With the study of a defect (r2SCAN+rVV10, against HSE06's band edges, with one trapped carrier's self-interaction removed), we obtain for S_Cl in Mg2GeSeBr2Cl2 (P3m1, #156) a defect formation energy E_f (E_F at midgap, most favorable chemical potentials) of 0.04 eV. With r2SCAN+rVV10, we obtain for HgCdBe3Se5 (Cc) a formation energy from the elements of -0.72 eV atom⁻¹.